Computed values

Cr23C6 (Fm-3m), Zr incorporated on the Cr sublattice (12-fold site), 1 in 23; r²SCAN; D(E) averaged from about 0.4 eV below to about 0.4 eV above E_F: 0.809 states/eV per atom
ZrIr2Ni (P4/mmm); LAK; D(E) averaged from about 0.4 eV below to about 0.4 eV above E_F: 0.703 states/eV per atom
TiNb3C2P2 (P3m1), Bi incorporated on the P sublattice (next to 3 Nb and 3 Ti), 1 in 8; HSE; D(E) averaged from about 0.4 eV below to about 0.4 eV above E_F: 0.235 states/eV per atom
HfTa5C6 (P-3m1), Sc incorporated on the Hf sublattice, 1 in 4; HSE12s; D(E) averaged from about 0.4 eV below to about 0.4 eV above E_F: 0.250 states/eV per atom